{"formula": "reaction Ru(Me-amd)2(CO)2* + H* → Ru(Me-amd)(CO)2* + HMe-amd* on Ru(10-11)", "case": "HMe-amd: N,N'-dimethylacetamidine, Me-amd: N,N'-dimethylacetamidinate", "xc": "optB88-vdW//rev-vdW-DF2", "remark": "this method puts whole depositions too far uphill", "reaction energy with each species adsorbed separately [eV]": -0.69}